First-principles data

[RPA@r2SCAN] calcium zinc oxide (CaZnO₂) (P-4m2, #115): formation energy per atom = -2.3 eV per atom
[r2SCAN+D3(BJ)] Ti₃Sn₂S₅Se₅ (P3m1, #156): lattice parameter a = 3.592 angstrom, c = 29.82 angstrom, theoretical density = 4.665 g/cm^3, average nearest-neighbor distance = 2.535 angstrom, minimum first-shell distance around Sn = 2.553 angstrom, d_max from Sn to its first coordination shell = 2.648 angstrom
[DFT (PBEsol)] Co₂P₂SeS (P2₁, #4): transverse elastic wave velocity in the polycrystal = 4.609 km s⁻¹, θD^el = 637.9 K
[HSE06 hybrid DFT] Zr2Cu2GaAl (P-6m2) (remark: doubtful: it includes the strain energy of another functional's geometry): formation energy per atom = -0.4 eV per atom
[GFN1-xTB (tight binding)] In4AlN5 (Imm2), -1.2% uniaxial strain along [010]: strain energy = 0.679 meV atom⁻¹, σ (uniaxial, tension positive) = -1.160 GPa
[SevenNet-l3i5 (machine-learned potential)] RhNi₂Al₃ intermetallic (P-3m1, #164): lowest zone-center optical phonon frequency (negative if imaginary) = 106.2 cm-1
[HSE06 hybrid DFT] Li2LaAlO4 (I-42m), +1.6% biaxial strain in the (110) plane: theoretical bandgap energy = 6.5 eV
[DFT-LDA] gold palladium tin antimonide (AuPd₂Sn₂Sb) (R-3m, #166), on the lattice of AuIn2Sn2Sb (remark: doubtful): electronic density of states near the Fermi level (within about 0.2 eV) = 0.546 states/eV per atom
[r2SCAN meta-GGA] potassium sodium lead bromide (KNaPb₂Br₆) (R3, #146), +1.6% uniaxial strain along [1-100]: strain energy = 0.354 meV atom⁻¹, σ (uniaxial, tension positive) = 0.200 GPa
[r2SCAN meta-GGA] zirconium vanadium phosphide (Zr₃VP₄) (P3m1, #156): second-order elastic constant C33 = 267.8 GPa, second-order elastic constant C44 = 127.1 GPa, νH = 0.245, longitudinal wave speed cL in a polycrystal = 7.036 km s⁻¹, transverse elastic wave velocity in the polycrystal = 4.088 km s⁻¹, θD^el = 520.7 K
[MS-B86bl] TiAuZnAl intermetallic (Pmmm, #47) (remark: doubtful: it includes the strain energy of another functional's geometry): formation energy per atom = -0.5 eV per atom
[PET-OMat-S (machine-learned potential)] TiCuAl₂ intermetallic (R3m, #160): second-order elastic constant C44 = 44.86 GPa, νH = 0.292, longitudinal wave speed cL in a polycrystal = 6.117 km s⁻¹, transverse elastic wave velocity in the polycrystal = 3.314 km s⁻¹, θD^el = 445.6 K